Computed values

PBEsol predicts that Cd2SeTe (space group P3m1) (+1.6% biaxial strain in the (0001) plane, other dimensions held) has a mean NN distance of 2.701 angstrom, a minimum first-shell distance around Te of 2.791 angstrom and a maximum first-shell Te–neighbour separation r_max of 2.829 angstrom. r2SCAN predicts that Cu3AsSe4 (space group I-42m) (+3% uniaxial strain along [100], other dimensions held) has a mean NN distance of 2.416 angstrom, a minimum first-shell distance around As of 2.477 angstrom and a maximum first-shell As–neighbour separation r_max of 2.477 angstrom. PBEsol predicts that In4Ga2As3Sb3 (space group Amm2) (+2.25% shear strain between [100] and [010]) has a mean NN distance of 2.740 angstrom, a minimum first-shell distance around Ga of 2.602 angstrom and a maximum first-shell Ga–neighbour separation r_max of 2.925 angstrom. PBEsol gives LuAu2B2C (space group I4/mmm) (on the lattice of LuNi2B2C) a mean NN distance of 1.794 angstrom and a mean distance between the gold site and the 4 closest atoms of 2.127 angstrom. PBEsol predicts that Bi2WO6 (space group Cmce) (+2% uniaxial strain along [001], other dimensions held) has a mean NN distance of 2.057 angstrom, a minimum first-shell distance around O of 1.892 angstrom and a maximum first-shell O–neighbour separation r_max of 2.384 angstrom. PBE gives TaW2 (space group Fmmm) (+1.5% uniaxial strain along [010], other dimensions held) a mean NN distance of 2.755 angstrom, a minimum first-shell distance around Ta of 2.811 angstrom and a maximum first-shell Ta–neighbour separation r_max of 2.827 angstrom. PBE predicts that Ta3Nb3C4N2 (space group Pm) (+4.5% uniaxial strain along [001], other dimensions held) has a mean NN distance of 2.149 angstrom, a minimum first-shell distance around Nb of 2.082 angstrom and a maximum first-shell Nb–neighbour separation r_max of 2.249 angstrom. PBE predicts that a sheet of ZrSiCSn (on the lattice of PbSiCSn) has a mean NN distance of 2.195 angstrom, a thickness t measured between outermost atomic centres of 4.659 angstrom and a mean distance between the zirconium site and the 6 closest atoms of 3.126 angstrom. PBEsol gives Ti5CN4 (space group R-3m) (+2% biaxial strain in the (0001) plane, other dimensions held) a mean NN distance of 2.133 angstrom, a minimum first-shell distance around N of 2.129 angstrom and a maximum first-shell N–neighbour separation r_max of 2.164 angstrom. PBEsol gives Ti2GeSi3 (space group P2/c) (+2% biaxial strain in the (001) plane, other dimensions held) a mean NN distance of 2.559 angstrom, a minimum first-shell distance around Ti of 2.565 angstrom and a maximum first-shell Ti–neighbour separation r_max of 3.290 angstrom. PBE predicts that PtGe (space group F-43m) (on the lattice of SnGe) has a mean NN distance of 2.687 angstrom and a mean distance between the platinum site and the 4 closest atoms of 2.687 angstrom. PBE gives cubic BaTiO3 (space group Pm-3m) (+1.2% shear strain between [001] and [110]) a mean NN distance of 2.175 angstrom, a minimum first-shell distance around Ti of 2.011 angstrom and a maximum first-shell Ti–neighbour separation r_max of 2.011 angstrom. PBE gives wurtzite CdS (space group P63mc) (-2.4% biaxial strain in the (0001) plane, other dimensions held) a mean NN distance of 2.526 angstrom, a minimum first-shell distance around S of 2.526 angstrom and a maximum first-shell S–neighbour separation r_max of 2.534 angstrom. r2SCAN gives Pb2TaSnO6 (space group P4/mmm) (on the lattice of Ca2TaSnO6) a mean NN distance of 2.160 angstrom and a mean distance between the lead site and the 12 closest atoms of 2.845 angstrom. PBE predicts that a two-dimensional structure of BiSb3Se6 has a mean NN distance of 2.821 angstrom, a thickness t measured between outermost atomic centres of 6.968 angstrom, a lattice parameter a of 4.090 angstrom, a unit-cell parameter b of 7.115 angstrom and a mean radius of the first coordination shell around the selenium site of 2.939 angstrom. PBE predicts that a two-dimensional structure of Bi2AlSbTe6 has a mean NN distance of 2.928 angstrom, a thickness t measured between outermost atomic centres of 7.348 angstrom, a lattice parameter a of 4.282 angstrom, a unit-cell parameter b of 7.514 angstrom and a mean distance between the aluminum site and the 6 closest atoms of 2.895 angstrom.